First-principles data

gaseous CF3CH2OCF2CHF2⁺, doublet, cation of: 1,1,2,2-tetrafluoroethyl 2,2,2-trifluoroethyl ether by ωB97X-D3(BJ) => shortest distance between bonded carbon and oxygen atoms 1.290 angstrom, length of the longest C–O bond 1.460 angstrom